DFT results

Compound, Space group, Theory, Remark, Result
BaWN3, P21/c, r²SCAN, -, density 7.19 g/cm³; energy above competing phases 37 meV/atom; cohesive energy 5.67 eV/atom
fcc Au(111)/hexagonal V2AlC(0001) junction, -, r²SCAN+rVV10, -, work of separation 4.44 J/m²; shortest distance across 2.75 Å; contact potential 0.386 eV
F-43m NiMnSb(111) on R-3m Bi2Se3(0001), -, r²SCAN+rVV10, this method failed a lab check: work of separation, work of separation 1.76 J/m²
"InGaAs (In content 12.5%)–InAlP (In content 62.5%) heterointerface, strained to GaAs (001)", -, HSE06+SOC, -, electron barrier from the first layer into the second 0.432 eV; hole barrier from the first layer into the second 0.664 eV; computed first layer's gap 1.09 eV; computed second layer's gap 2.19 eV
"Sr0.5Ca0.5SnO3–Sr0.5Pb0.5ZrO3 heterointerface, strained to NdScO3 (001)", -, a dielectric-dependent hybrid+SOC, this method failed a lab check: barrier for electrons, electron barrier from the first layer into the second 1.18 eV
NaCl-type ThGe(100)/fcc Cu(111) junction, -, r²SCAN+rVV10, -, work of separation 2.47 J/m²; shortest distance across 2.46 Å; contact potential -1.10 eV
cubic LaNi2(111)/hexagonal FeSn(0001) junction, -, r²SCAN+rVV10, -, work of separation 3.39 J/m²; shortest distance across 2.63 Å; contact potential -1.38 eV
GaN/Al0.75Ga0.25N on GaN(0001), -, HSE06+SOC, this method failed a lab check: barrier for holes, hole barrier from the first layer into the second 0.426 eV
CuPd(110) on Si-ended La2SiO5(010) (X1 oxyorthosilicate structure), -, r²SCAN+rVV10, this method failed a lab check: a work of adhesion's change between two substrates, work of separation 1.00 J/m²; work of adhesion (at most twice the metal's surface energy) 1.00 J/m²; contact angle 119 degrees
Cu23Ag17, P1, r²SCAN, -, volume 14.0 Å³/atom
"Im-3m Li(100) on P4/mmm CoPt(100), fit 4", -, r²SCAN+rVV10, -, work of separation 3.30 J/m²; shortest distance across 2.49 Å; contact potential -1.65 eV
rhombohedral NaYS2(0001)/hexagonal BaAgSb(10-10) junction, -, r²SCAN+rVV10 with HSE06 band edges, -, valence offset (film less substrate) -2.05 eV; conduction offset (film less substrate) 0.780 eV